Computed values

## 3C-SiC (F-43m), (C(Si) + O(C)) complex, 3C polytype, charge +1, spin 1/2, about C3v symmetry, nucleus: C with 3 C at 1.56 Å, part of the defect and with the most spin
HSE06 results
isotropic HFCC for ¹³C: 78.2 MHz
¹³C anisotropic hyperfine parameter b (A∥ = a + 2b): 46.6 MHz
atomic spin population (Voronoi partitioning): 0.444 electrons
s-orbital spin population in the atom's PAW sphere: 0.020 electrons
integrated p spin density inside the atomic PAW sphere: 0.253 electrons

## diamond (C), (Mg(C) + Si(C)) complex, charge -1, spin 1/2, about Cs symmetry, nucleus: C with 4 C at 1.55 to 1.58 Å, 2.56 Å from the atom with the most spin, mean of 2 alike
PBEsol on HSE06 geometries results
isotropic HFCC for ¹³C: 17.2 MHz
¹³C anisotropic hyperfine parameter b (A∥ = a + 2b): 1.37 MHz
atomic spin population (Voronoi partitioning): 0.012 electrons